Calculated properties

We ran r2SCAN on an O atom (bonded to 2 In and 1 Ga at 1.84 to 2.30 Å) in InGaZnO$_{4}$ (amorphous, low density, 4.75 g/cm³) (defect-free, quenched sample 1) (remark: such values missed their lab check; a learned potential made the glass; the sign means little, as η is near 1) and found that its quadrupole coupling C_Q of ¹⁷O is 4.22 MHz and its field-gradient asymmetry η is 0.99. When Pt(CH$_{3}$)$_{3}$* → Pt(CH$_{3}$)$_{2}$* + CH$_{3}$* on Si-terminated PtSi(011) (lattice parameters b < a < c) is calculated with harmonic transition-state theory on RPBE//rev-vdW-DF2 (remark: a pose with a barely broken bond is lower; no saddle was found on the path), the log10 of the backward rate constant in s⁻¹ (300 °C, per site at unit coverages) is -2.4. When the gas-phase reaction MoO2(acac)2 + H2 → MoO2H(acac) + Hacac (acac: acetylacetonato) is calculated with ωB97M-V//PBE0-D3(BJ) (remark: not checked against measurements), the reaction enthalpy at 298 K is 107.3 kJ/mol, the Gibbs energy of reaction at 298 K and 1 bar is 78 kJ/mol, the Gibbs energy of reaction at 500 K and 1 bar is 58 kJ/mol and the Gibbs energy of reaction at 700 K and 1 bar is 39 kJ/mol. When a polar o-phase (Pca21) ZrO$_{2}$ (101) film with 3 layers of metal ions and vacuum on both sides (polar axis c, bare, faces named by its polarization as cut) is calculated with HSE06 on r2SCAN+rVV10 geometries (remark: not checked against measurements; the film left that phase as it relaxed, and what it became depends on the search; the k-mesh can miss a band edge), the ionisation energy (polarization's positive face) is 7.70 eV, the ionisation energy (polarization's negative face) is 7.70 eV, the electron affinity (polarization's positive face) is 2.81 eV, the electron affinity (polarization's negative face) is 2.81 eV and the computed band gap (counting any surface states) is 4.90 eV. We ran r2SCAN on an O atom (bonded to 4 Zn; 2.99 Å from the defect) at an O vacancy holding one H (charge +1; as H on metal; the missing O was bonded to 4 Zn; nearest metals Zn at 1.9 Å, Zn at 2.0 Å, Zn at 2.0 Å, Zn at 2.8 Å and Zn at 3.1 Å) in a-InZnO (In:Zn = 1:5) (remark: such values missed their lab check; a learned potential made the glass) and found that its quadrupole coupling C_Q of ¹⁷O is 2.37 MHz and its field-gradient asymmetry η is 0.89. When the seventh transition state in the aqueous cleavage of the Si-N bond of Si(NH2)3-N(CH3)SiH3 (a cluster model of SiCN) by acid hydrolysis with H3O⁺ (3 further explicit waters, etchant at 1 mol/L, associative path; at this point: Si-N breaks) is calculated with ωB97M-V/SMD//B3LYP-D4, the Si-N Wiberg bond order (bond to the leaving group) is 0.12, the intrinsic atomic orbital charge on the central Si is 1.77 e and the intrinsic atomic orbital charge on the leaving N is -0.83 e. We ran HSE06-D3(BJ)//r2SCAN+rVV10 on the reaction Ru(dmbd)(CO)3 → Ru(dmbd)(CO)2* + CO (Ru(dmbd)(CO)3 = tricarbonyl(2,3-dimethylbutadiene)ruthenium) at a full inhibitor layer of butanal (bound by butanal → C4H8O*; 0.9 per nm²) on amorphous Si$_{3}$N$_{4}$ surface with 4.3 NH$_{2}$ nm⁻² and 4.3 NH nm⁻² (1.16 nm² cell) (remark: not checked against measurements; a spectator ligand has slipped on or left its metal; its edge-sharing tetrahedra may be unusually reactive; one patch of a glass that a learned potential made; the slab has a lower form) and found that its reaction energy (from the separated reactants to the separated products) is 1.14 eV. When gaseous TaCl(NH2)⁺ (triplet, cation of: amidochlorotantalum) is calculated with PBE0-D3(BJ)//ωB97X-D3(BJ) (remark: the singlet is spin-contaminated, so the true gap is probably about twice this; a ground state's spin is unsure), the electronic energy of the singlet relative to the triplet is 0.14 eV. When a B atom (in BCl2; bonded to 2 Cl, and to O of the surface) of the adsorbed product of the step O-H* + BCl3 → O-BCl2* + HCl on amorphous SiO2 with 4.1 OH per nm² (coverage 0.69 per nm²) is calculated with r2SCAN ΔSCF on r2SCAN+rVV10 geometries (remark: its lab check passed, but had no case like this; one small patch, and a learned potential made the glass; the surface is metastable, as it has a lower form; the product may have lower forms), the core-level B 1s binding energy (from the vacuum level of the adsorbate-free surface, calibrated to one measured line) is 199.40 eV. When rutile-phase TiO$_{2}$ containing 2 V in place of Ti and 2 N in place of O per 8 formula units (lowest arrangement found, stress-free, space group P1) is calculated with r2SCAN+rVV10 (remark: not checked against measurements), the mean bond length of V is 1.828 Å, the shortest bond of V is 1.650 Å, the effective coordination number of V is 4.4, the largest displacement of V from its ideal site is 0.26 Å, the mean bond length of Ti is 1.942 Å and the shortest bond of Ti is 1.825 Å. When an excess Pb atom in non-crystalline InGaZnO$_{4}$ (charge +2, mean over cells' lowest sites) is calculated with r2SCAN (remark: a learned potential made the glass), the Bader charge of Pb is 1.43 e and the net spin moment is 0 μB. We ran rev-vdW-DF2 on *NHN → *N$_{2}$ + *H over Rh(111) (remark: this method missed its lab check; the saddle is mainly another motion than the bond's breaking) and found that its activation barrier from the adsorbed reactant is 0.67 eV. When the reaction (Cp)* → CHCHCHCHCH* on Ir(111) is calculated with harmonic transition-state theory on RPBE//rev-vdW-DF2, the log10 of the forward rate constant in s⁻¹ (200 °C) is 0.9, the log10 of the forward rate constant in s⁻¹ (300 °C) is 3.0, the log10 of the forward rate constant in s⁻¹ (400 °C) is 4.5 and the log10 of the backward rate constant in s⁻¹ (300 °C) is 4.3. When an In atom (bonded to 5 O and 1 H; to 5 O without the defect; 1.92 Å from the defect) at interstitial H (charge -1; as H on metal; nearest metals Zn at 1.6 Å, In at 1.9 Å, In at 2.4 Å, In at 3.1 Å and In at 3.2 Å) in amorphous In-Ga-Zn oxide (In:Ga:Zn = 4:2:3) is calculated with r2SCAN (remark: not checked against measurements; a learned potential made the glass; usually not the lowest form at this charge; includes a lasting rearrangement of the glass; without the cell's charged background, about 0.2 eV higher per unit of positive charge; with the core hole its sign may differ), the initial-state In 1s binding-energy shift (relative to its element's mean in the defect-free film) is -0.35 eV and the initial-state In 1s binding-energy shift (relative to the same atom without the defect) is -0.13 eV. We ran r2SCAN+rVV10 on HfO$_{2}$ (Pca2₁) (clamped to the polar phase's (101) plane at +2% biaxial strain, in its own lowest orientation) and found that its volume per cation site is 33.87 Å³ and its mean in-plane stress (positive if tensile) is 7.4 GPa. We ran r2SCAN on Ir_Ta substitutional defect in amorphous Ru$_{37}$Ta$_{37}$N$_{26}$ (mean over sites) (remark: not checked against measurements; a learned potential made the glass; only 2 sites gave a value; sites were chosen for an easy hop of the host's atom) and found that its barrier to hop into a neighbouring Ta vacancy is 0.71 eV. We ran HISS + transition-state theory with a kT/h prefactor on an O vacancy near the interface of amorphous Al2O3 on amorphous InGa3Zn2O8 (0.8 Å into the amorphous InGa3Zn2O8 from interface 2, total charge +2, reaction: H in the O vacancy + H on a nearby anion → the vacancy + H2) (remark: one path at one site in one model; not checked against measurements) and found that its log10 of the zero-point-corrected reverse rate per second (at 125 °C) is -3.1 and its log10 of the zero-point-corrected reverse rate per second (at 400 °C) is 3.7. When gaseous TaCl3Br (name: bromotrichlorotantalum) is calculated with ωB97M-V//ωB97X-D3(BJ) (remark: not checked against measurements), the vertical ionization energy is 7.65 eV, the adiabatic ionization energy is 7.20 eV and the vertical electron affinity is 1.70 eV. We ran r2SCAN on a Zn atom (bonded to 4 O at 1.93 to 2.00 Å) in amorphous In-Ga-Zn oxide (In:Ga:Zn = 1:3:6) (defect-free, quenched sample 4) (remark: such values missed their lab check; a learned potential made the glass) and found that its quadrupole coupling C_Q of ⁶⁷Zn is 8.6 MHz and its field-gradient asymmetry η is 0.55. We ran B3LYP-D4/C-PCM on the first reaction intermediate formed when HF breaks the Si-O bond of Si(OH)$_{3}$-OSiH$_{3}$ (a model cluster for SiO$_{2}$) in water (6 further explicit waters, etchant at 1 mol/L, associative path; at this point: adduct) and found that its Si-O distance (bond to the leaving group) is 1.755 Å, its Si-F distance (new bond) is 1.742 Å and its angle between the new bond and the bond to the leaving group is 178 degrees. We ran PBEsol on an extra H atom at an interstitial site in an m-HfO$_{2}$(010) stack between TiN(001) electrodes, O-enriched by 3.7 per nm² (2.7 Å inside the electrode from interface 1, 9.4×10¹³ per cm²) (remark: one site in one model; its own relaxation would lower it; not checked against measurements) and found that its formation energy at the electrode's Fermi level (against H2 molecules) is 1.96 eV. We ran r2SCAN+rVV10 on bis(cyclopentadienyl)dihydridomolybdenum adsorbed on a full inhibitor layer of butanethiol (bound by BuSH → C4H9* + S* + ½ H2; 2.7 per nm²) on bare W(110) slab (1.48 nm² cell) and found that its shortest distance from the molecule's H to an inhibitor's H is 2.08 Å, its height of the precursor's Mo above the undisturbed layer's top heavy atom is 2.0 Å and its net Bader charge of the adsorbed molecule is 0.00 e. When zinc blende ZnO doped with 8.33% Be on the cation sites (stress-free, one quasi-random Zn44Be4O48 cell) is calculated with r2SCAN (remark: not checked against measurements), the lattice constant a is 4.486 Å. When MnP-type IrSi (Pnma) is calculated with LAK (remark: not checked against measurements; the lattice has imaginary phonons at 295 K in one or more functionals), the Fermi surface area summed over both spins is 17.7 Å⁻², the mean Fermi velocity is 5.03 ×10⁵ m/s and the density of states at the Fermi level is 0.317 states/(eV atom).